Computed values

| compound | system | functional | remark | result |
|---|---|---|---|---|
| amorphous Si₃N₄ with surface densities of 4.3 NH₂ and 4.3 NH per nm² | reaction [C2H3O2]* + MoCl5 → Cl* + [C2H3O2]MoCl4 at a full inhibitor layer of acetic acid (bound by AcOH + NH2* → C2H3O2* + NH3; 4.3 per nm²), 1.16 nm² cell, gas at 10 Pa | transition-state theory on r2SCAN+rVV10 | not checked against measurements; an unconfirmed saddle; its edge-sharing tetrahedra may be unusually reactive; one patch of a glass that a learned potential made; the slab has a lower form; with estimated vibrations | log₁₀ of the Arrhenius prefactor for the surface reaction starting from the adsorbed state, in s⁻¹, at 400 °C 13.2; log10 k_fwd (k_fwd in s⁻¹, adsorbed reactant) at 400 °C -2.5 |
| OH-terminated amorphous HfO₂ (6.7 OH nm⁻²) | reaction [CH3O3S]* + HfCl4 → Cl* + [CH3O3S]HfCl3* at a full inhibitor layer of methanesulfonic acid (bound by MeSO3H + OH* → CH3SO3* + H2O; 4.2 per nm²), less one molecule per cell,, 1.19 nm² cell, gas at 10 Pa | transition-state theory on r2SCAN+rVV10 | not checked against measurements; one patch of a glass that a learned potential made; other bonds change too; the reference layer relaxed to a lower form; with estimated vibrations | log₁₀ of the Arrhenius prefactor for the surface reaction starting from the adsorbed state, in s⁻¹, at 250 °C 13.1; log10 k_fwd (k_fwd in s⁻¹, adsorbed reactant) at 250 °C 4.7 |